Simulation summary

cubic indium sesquioxide, native oxygen interstitial, defect charge +1, C1 point symmetry | r²SCAN | O-O bond distance at the defect site: 1.360 angstrom | net integrated spin magnetization: 1 Bohr magnetons
hydroxylated monoclinic HfO2(-111), with 2.3 terminal OH and 2.3 bridging OH per nm², surface O atom (bonded to O and 3 Hf; 2.2 Å below the adsorbate-free surface's top heavy atom; one of 2 alike) beside reacted ClF3 (split into ClF2 (on Hf) and F (on Hf)), coverage 0.76 per nm² | r2SCAN+rVV10 (remark: other products may be lower) | d(O–O): 1.48 angstrom | O-Hf bond length (min): 2.18 angstrom | largest bond length d(O–Hf): 2.61 angstrom
α-quartz silicon dioxide (P3221), native oxygen interstitial, defect charge 0, C1 point symmetry | PBEsol at r2SCAN's lattice | O-O bond distance at the defect site: 1.472 angstrom
gaseous ozone (O3), O atom (bonded to O; one of 2 alike), isolated-molecule calculation | r2SCAN+rVV10 | d(O–O): 1.26 angstrom
alpha-aluminium oxide, oxygen-gallium pair (O_{i}–Ga_{Al}), defect charge 0, C1 point symmetry | HSE06 at r2SCAN's lattice | O-O bond distance at the defect site: 1.427 angstrom
InGaZnO4 (IGZO) (P2/m), oxygen-aluminum pair (O_{i}–Al_{Zn}), ordered rows of Ga and Zn, defect charge +1, C1 point symmetry | RPBE at r2SCAN's lattice | O-O bond distance at the defect site: 1.460 angstrom | mean Al–O distance (defect Al to 4 O neighbours): 1.831 angstrom
amorphous Si3N4 with areal densities of 4.3 × 10¹⁴ NH2/cm² and 4.3 × 10¹⁴ NH/cm², O atom (bonded to O, and to N of the surface) of intact adsorbed O3, adsorption density 0.86 nm⁻² | r2SCAN+rVV10 (remark: one small patch, and a learned potential made the glass; the surface is metastable, as it has a lower form; at best metastable, as a reacted form is lower) | d(O–O): 1.53 angstrom | adsorbate–substrate bond distance d(O–N): 1.43 angstrom | vertical distance above the highest heavy atom of the adsorbate-free surface: -0.2 angstrom
monoclinic zirconium oxide (P21/c), oxygen-silicon pair (O_{i}–Si_{Zr}), charge state 0, 3-fold coordinated O site, C1 symmetry | RPBE at r2SCAN's lattice (remark: the structure may be metastable in r2SCAN) | O-O bond distance at the defect site: 1.466 angstrom | minimum Si-O bond distance at the defect site: 1.675 angstrom